[r2SCAN+rVV10] SnMn2S6 (space group P-3m1) (remark: doubtful: the gap is so narrow that the bands may be inverted): electron effective mass m* = 0.39 m0